First-principles data

At the HSE06 level, an isolated sheet of CdTiCl6 (biaxially strained in plane by +0.8%) shows a calculated minimum direct energy gap of 3.390 eV.